compound  case  functional  remark  C_Q(⁷¹Ga) [MHz]  asymmetry parameter of the nuclear quadrupole interaction
low-density amorphous InGaZnO$_4$ (5.24 g/cm³)  Ga atom (bonded to 4 O; 2.99 Å from the defect) at interstitial H (charge -1; as H on metal; nearest metals Ga at 1.6 Å, Zn at 1.8 Å, Ga at 3.0 Å, Zn at 3.2 Å and Ga at 3.3 Å)  r2SCAN  such values missed their lab check; a learned potential made the glass; usually not the lowest form at this charge  19.1  0.62